First-principles data

Cd4HgSe5 (I-4m2), +3% biaxial strain in the (100) plane
functional: DFT (PBEsol)
volume: 29.3 Å³/atom